Calculated properties

rev-vdW-DF2 run on the reaction AlHI* → AlH* + I* on Al/Cu-terminated η2-CuAl(001) (axes b < c < a) finished: Al-I distance in the transition state (breaking bond) = 3.19 Å, magnitude of the transition state's imaginary frequency (rigid slab) = 37 cm-1, net Bader charge on the adsorbate in the transition state = -0.72 e, zero-point correction to the forward barrier = -0.01 eV